{"formula": "MgSiO3 ilmenite", "case": "(0001) surface, 9.1 Å film", "xc": "PBEsol+D3", "ionisation energy [eV]": 5.0}